Computed values

Calculations on the reaction Zr* + 4 iPrOH(g) → Zr vacancy holding 4 H + Zr(OiPr)4(g) at a top Zr atom (originally bonded to 6 O) on bare m-ZrO<sub>2</sub>(-111) surface (1.33 nm² cell) with rev-vdW-DF2//r2SCAN+rVV10 (remark: r2SCAN+rVV10 missed its lab check on which materials etch; the last uptake includes an O atom's return to its site) yield an overall reaction energy per atom removed of -0.71 eV.

With HSE, we obtain for the (Ca<sub>Al</sub> + Zr<sub>Al</sub>) complex in corundum (aluminium oxide) (charge +1, spin 1/2, about C1 symmetry, nucleus: Al with 6 O at 1.80 to 2.01 Å, 1.97 Å from the atom with the most spin) (remark: the isotropic part lacks core polarization) a principal ²⁷Al hyperfine value (smallest in size) of -14.6 MHz, a principal ²⁷Al hyperfine value (middle in size) of -15.7 MHz and a principal ²⁷Al hyperfine value (largest in size) of -16.8 MHz.

Calculations on a Ga atom (with a share of the trapped electrons; neighbours O at 1.92, 2.01, 2.04 and 2.11 Å; nearest metal Zn at 2.73 Å; 1.56 Å from the defect) at an O vacancy (charge 0; the missing O was bonded to 2 Ga and 1 Zn; nearest metals Ga at 1.6 Å, Zn at 1.7 Å, Ga at 2.2 Å, Ga at 2.6 Å and In at 3.3 Å) in amorphous In-Ga-Zn oxide (In:Ga:Zn = 1:4:1) with r²SCAN (remark: a learned potential made the glass) yield a gain of s electrons in the atom's sphere (relative to the same atom without the defect) of 0.12.

With HSE06 ΔSCF on r2SCAN geometries, we obtain for a hydroxyl's O at interstitial H (charge +1) in a-In-Ga-O (cation ratio In:Ga = 3:1) (remark: a learned potential made the glass; some sites aren't minima in HSE06; some sites include a lasting rearrangement of the glass) a scatter (1σ) of the core-level O 1s binding-energy shift (over 33 sites) of 0.39 eV.

With PBEsol on rescaled r2SCAN geometries, we obtain for a suspended (001)-oriented film, 1.94 nm in thickness, of zirconium trialuminide [No. 139] (D023 structure, 13 atomic layers, both faces Al-terminated and cut 2.14 Å above the next Al/Zr layer) a density of states at the Fermi level of 0.463 states/(eV atom).

With PBEsol ΔSCF on HSE06+D3(BJ) geometries, we obtain for an O atom (bonded to 3 Hf at 2.00 to 2.18 Å; 2.4 Å from the defect's centre; 4.1 Å into the amorphous HfO2 from the interface) at an O vacancy (charge +1; spin moment 1 μB; 3.2 Å into the amorphous HfO2 from the interface) in a stack of amorphous HfO<sub>2</sub> film on a monolayer of WS<sub>2</sub> (remark: atoms' shifts narrowly missed their lab check; one small model of the interface) an initial-state part of the O 1s shift (relative to the mean line inside the amorphous HfO2 without the defect) of 0.46 eV and a final-state (screening) part of the O 1s shift (relative to the mean line inside the amorphous HfO2 without the defect) of -0.11 eV.

Calculations on Ge-Ge bond cleavage by F⁻ in the germanium cluster model Ge(GeH<sub>3</sub>)(OH)<sub>2</sub>-GeH<sub>3</sub> in water (no further explicit waters, etchant at 1 mol/L, associative path) with LC-ωPBE-D3(BJ)/SMD//B3LYP-D4 (remark: this method missed its lab check; the change with temperature is unreliable; with so few waters the barrier may be far off; ωB97M-V's barriers for Ge and SiGe are far above those from measured etch rates) yield a log10 of the Eyring rate per bond in s⁻¹ (80 °C, 1 mol/L of etchant) of 1.1.

With HSE, we obtain for V_Ga near the Si<sub>3</sub>N<sub>4</sub>/Al<sub>0.25</sub>Ga<sub>0.75</sub>N interface on the polar faces of Al<sub>0.25</sub>Ga<sub>0.75</sub>N (3.2 Å into the Al0.25Ga0.75N from interface 1, the metal face, (0001), of Al0.25Ga0.75N against Si3N4, at a site bonded to 4 N) (remark: one site in one model) a net spin moment (charge state 0) of 3 μB, a shortest distance across the vacancy, N-N (charge state 0) of 3.43 Å and a largest Hirshfeld spin of one atom, on N (charge state 0) of 0.76 μB.

Calculations on an O atom (bonded to 2 Ga; 3.90 Å from the defect) at an O vacancy (charge +2; the missing O was bonded to 1 In and 2 Ga; nearest metals Ga at 2.0 Å, Ga at 2.1 Å, In at 2.2 Å, Ga at 3.3 Å and Ga at 3.5 Å) in a-In-Ga-O (cation ratio In:Ga = 1:2) with r²SCAN (remark: such values missed their lab check; a learned potential made the glass) yield a quadrupole coupling C_Q of ¹⁷O of 4.53 MHz and a field-gradient asymmetry η of 0.67.

With binary-encounter-Bethe (BEB) theory on G0W0 levels//ωB97X-D3(BJ), we obtain for gaseous Ru(CO)3 (name: tricarbonylruthenium) (remark: not checked against measurements) an electron-impact ionization rate coefficient (Maxwellian electrons, kT = 2 eV) of 7.9e-16 m³/s, an electron-impact ionization rate coefficient (Maxwellian electrons, kT = 3 eV) of 4.6e-15 m³/s, an electron-impact ionization rate coefficient (Maxwellian electrons, kT = 5 eV) of 2.4e-14 m³/s and an electron-impact ionization rate coefficient (Maxwellian electrons, kT = 10 eV) of 1.1e-13 m³/s.

Calculations on the reaction Ta((CH3)3CN)(N(CH3)2)3(NH2)* → Ta((CH3)3CN)(N(CH3)2)2(NH2)* + N(CH3)2* on N-terminated ε-TaN(10-11) with rev-vdW-DF2 (remark: this method puts whole depositions too far uphill) yield a reaction energy (each species adsorbed separately) of -1.98 eV.

Calculations on interstitial H near the interface of SiO2 on the polar faces of Al0.25Ga0.75N (1.5 Å into the amorphous SiO2 from interface 1, the metal face, (0001), of Al0.25Ga0.75N against SiO2, bonded to 1 O at charge +1, bonded to 1 Ga at charge -1) with HSE (remark: one site in one model) yield a net spin moment (charge state +1) of 0.00 μB, a length of the H atom's shortest bond, to O (charge state +1) of 0.974 Å and an intrinsic atomic orbital (IAO) charge of the H atom (charge state +1) of 0.43 e.

Calculations on F on C's site in 3C-SiC [F-43m] (charge +2, 1 unpaired electron, no free-carrier scattering, 1e20 defects/cm³) with HSE06 (partly with r2SCAN force constants) + T-matrix and Boltzmann transport (remark: the same calculation in r2SCAN missed its lab check on dopants that give free carriers; the defect's scattering is probably a little low; leaves out scattering by the defect's spin or reorientation; may not be converged in the phonon mesh; from a small supercell, whose images affect the defect strongly; rough, as an atom is too loosely held to be harmonic) yield a lattice thermal conductivity at 300 K (with only the defect's force-constant change) of 179 W/(m K).

Calculations on isolated N adatom on an unsupported 1T-ZrS<sub>2</sub> monolayer with rev-vdW-DF2 (remark: a further charge may be stable) yield a most stable charge with Fermi level in mid gap of 0.00 e.

With B3LYP-D4/C-PCM, we obtain for the fourth transition state in the aqueous cleavage of the Ge-O bond of GeF3-OSi(OH)3 (a cluster model of a silicate of Ge) by water (3 further explicit waters, in pure water, associative path; at this point: H transfer) a Ge-O distance (bond to the leaving group) of 2.192 Å and a magnitude of the imaginary frequency of 376 cm-1.

Calculations on the band of the bend of OH bonded to Ta (mixed with the antisymmetric Ta-O stretch of OH bonded to Ta; the 3rd highest in wavenumber of 3 such; one mode per cell) at the reacting site before the step Ta-O-H* + HfCl4 → Ta-O-HfCl3* + HCl (earlier: TaCl5 binds at O-H and loses Cl as HCl, then H2O replaces the grafted group's Cl with OH, releasing HCl (four times)) on low-cristobalite SiO<sub>2</sub>(101) (single-silanol coverage: 4.9 nm⁻²) (1.6 nm² cell) with r2SCAN+rVV10 (remark: not checked against measurements) yield an infrared intensity (per cell, field normal to the surface) of 3.6 km/mol.

With ωB97M-V//ωB97X-D3(BJ), we obtain for gaseous Ni(Me-amd)Cl (Me-amd: N,N'-dimethylacetamidinate) a ground-state spin multiplicity of 3.

With r2SCAN+rVV10, we obtain for W(CO)6 adsorbed on bare Pt(111) (coverage 0.94 per nm², intact) (remark: the program warned about an electronic state; at best metastable, as a reacted form is lower in r2SCAN+rVV10) a net Bader charge on the adsorbate of 0.13 e and a work function change on adsorption of -0.15 eV.

With optB88-vdW//rev-vdW-DF2, we obtain for the reaction Ir(C2H4)2(Cp)* → Ir(C2H4)(Cp)* + C2H4* on Ir(111) precovered with 7.4 O per nm² (1.61 nm² cell) (remark: the same calculation in rev-vdW-DF2 missed its lab check on clean surfaces' barriers; the barrier may be far too high, as the path may not begin at the reactant's lowest pose; DFT didn't follow the whole path; the clean surface's value is doubtful) an energy of the transition state less that on the clean surface, both relative to the gas of -0.43 eV.

With r2SCAN+rVV10, we obtain for initially bare amorphous InGaZnO4, after replacing 7.7 O per nm² by S (1.16 nm² cell) (remark: a rebuilt layer, which a real surface needn't reach; one patch of a glass that a learned potential made; the slab may be too thin) a highest occupied level of the slab's upper half (relative to vacuum) of -7.02 eV and a lowest unoccupied level of the slab's upper half (relative to vacuum) of -4.83 eV.

With HSE, we obtain for V_Si near the SiO<sub>2</sub>/Si(001) interface, model 3 (3.4 Å into the Si from interface 1, at a site bonded to 4 Si, Fermi level at the VBM of Si, against Si) (remark: one site in one model; includes a wider rearrangement of the stack; not checked against measurements) a formation energy (charge -1) of 4.43 eV and a formation energy (charge -2) of 5.73 eV.

With r2SCAN+rVV10, we obtain for a free-standing α-Al<sub>2</sub>O<sub>3</sub>(01-12) thin film (corundum, R-3c, 8 cation layers) (indexed on a 4.8 × 4.8 × 13.0 Å cell, 2×2 cell, bare, doped with 1 La for Al per 97 Å² cell, dopants in the middle layers) (remark: not checked against measurements) a solution energy (taking up hexagonal La2O3 and giving off corundum) of 4.268 eV per La and a magnitude of the change on doping in the vacuum-level step of 0.30 eV.

Calculations on the gas-phase ligand exchange Nb((CH3)3CN)(N(CH3)2)3 + SiH2I2 → Nb((CH3)3CN)(N(CH3)2)2I + SiH2IN(CH3)2 with transition-state theory with Eckart tunneling on r2SCAN-D4//ωB97X-D3(BJ) (remark: not checked against measurements; overstated, as the saddle lies below the reactants) yield a log10 of the rate constant in cm³ molecule⁻¹ s⁻¹ (100 °C, high-pressure limit) of -13.0, a log10 of the rate constant in cm³ molecule⁻¹ s⁻¹ (200 °C, high-pressure limit) of -13.9, a log10 of the rate constant in cm³ molecule⁻¹ s⁻¹ (300 °C, high-pressure limit) of -14.4 and a log10 of the rate constant in cm³ molecule⁻¹ s⁻¹ (400 °C, high-pressure limit) of -14.8.

With r2SCAN+rVV10, we obtain for antipolar orthorhombic (Pbca) Hf<sub>0.5</sub>Zr<sub>0.5</sub>O<sub>2</sub> co-doped with 12.5 cat.% La and 6.25 cat.% W (stress-free, one quasi-random Hf13Zr13La4W2O64 cell) (remark: not checked against measurements) a shortest edge of the pseudocubic cell of 5.098 Å, a middle edge of the pseudocubic cell of 5.139 Å and a longest edge of the pseudocubic cell of 5.301 Å.

Calculations on the aqueous cleavage of the Ge-O bond of Ge(GeH3)3-OH (a cluster model of germanium) by OH⁻ (3 further explicit waters, etchant at 1 mol/L, associative path) with ωB97M-V/SMD//B3LYP-D4 (remark: this method missed its lab check) yield a Gibbs energy of the reactant complex relative to the separated reactants (25 °C) of 14.6 kJ/mol, a Gibbs energy of the intermediate relative to the separated reactants (adduct, 25 °C) of 32.4 kJ/mol, a Gibbs energy of the second transition state relative to the separated reactants (Ge-O breaks and H transfer, 25 °C) of 33.9 kJ/mol and a Gibbs energy of the product complex relative to the separated reactants (25 °C) of 12.9 kJ/mol.

Calculations on Pd on Ga's site in zinc-blende GaAs [F-43m] (charge -1, spin 1, about C3v symmetry, nucleus: Pd with 4 As at 2.44 to 2.46 Å, part of the defect and with the most spin) with PBEsol on HSE06 geometries (remark: the ground state is unsure; sensitive to the k-mesh) yield a net spin on the atom (in its Voronoi cell) of 0.563 electrons.

With RPBE//rev-vdW-DF2, we obtain for the reaction CH2C(CH)CH2* → CH2C(C)CH2* + H* on Al-terminated Ni2Al3(10-11) an activation barrier from the adsorbed reactant of 1.76 eV.

Calculations on the point defect Ag<sub>Ti</sub> in tetragonal strontium titanium oxide [No. 140] (net spin 1 μB at charge 0 and 2 μB at charge -1) with DD-r2SCAN (remark: one charge is never the lowest (negative U); depends on the cell's size; may include a distortion of the host itself; such values missed their lab check) yield an emission width at 0 K (electron capture at charge 0) of 0.60 eV.

With LAK on r2SCAN geometries, we obtain for an O atom (bonded to 1 In and 3 Ga; 2.87 Å from the defect) at an O vacancy with one H 2.4 Å away (charge -1; as H on metal; the missing O was bonded to 1 In and 2 Ga; the metals nearest to the vacant site are Ga at 1.3 Å, In at 1.9 Å, Ga at 2.2 Å, Ga at 3.6 Å and In at 3.6 Å) in a-In-Ga-O (cation ratio In:Ga = 1:1) (remark: such values missed their lab check; a learned potential made the glass; metals trap two of the electrons, and in HSE06 such forms are almost never as stable as charge +1) a quadrupole coupling C_Q of ¹⁷O of 3.82 MHz.

Calculations on substitutional magnesium on an zirconium site in a-Zr<sub>41</sub>Si<sub>11</sub>N<sub>48</sub> (mean over sites) with r²SCAN (remark: not checked against measurements; a learned potential made the glass; sites were chosen for an easy hop of the host's atom) yield a barrier to hop into a neighbouring Zr vacancy of 1.04 eV.

Calculations on a 6-layer stack of WSe2 in AbA BcB CaC BcB AbA BcB stacking (sites lettered from the bottom, anions in capitals) with HSE06-D3(BJ) on r2SCAN+rVV10 geometries (remark: not checked against measurements) yield an electrostatic potential step (vacuum above minus below) of -46.2 mV and an out-of-plane 2D polarization (positive upward) of -0.409 pC/m.

Calculations on gaseous TeMe(NiPr2) (name: (diisopropylamido)(methyl)tellurium) with CCSD(T)//ωB97X-D3(BJ) (remark: not checked against measurements; the ion is at best metastable) yield an adiabatic ionization energy of 6.93 eV.